When a substitutional vanadium impurity at the B site in zinc-blende BN (charge +1, spin 1/2, about D2d symmetry, nucleus: B with 4 N at 1.55 to 1.56 Å, 5.13 Å from the atom with the most spin, mean of 8 alike) is calculated with r2SCAN on HSE06 geometries (remark: in a test radical the isotropic part was over 25% off the all-electron value), the isotropic ¹¹B hyperfine coupling constant is 0.45 MHz and the ¹¹B anisotropic hyperfine constant b (A∥ = a + 2b) is 0.17 MHz.